Simulation summary

Ta2O5 with an amorphous structure, reaction Ta-O + CH3OH → Ta-OCH3 + H-O of one molecule with one Ta-O bond, at one 1.97 Å bond picked for a low transition state and for a low product, with the attacked Ta bonded to 6 O, and the leaving O to 2 Ta at an angle of 171° to the bond, before the molecule comes
functional: r2SCAN+rVV10
remark: a learned potential made the glass
Bader charge of the attacked Ta: 2.96 e
Bader charge of the leaving O: -1.18 e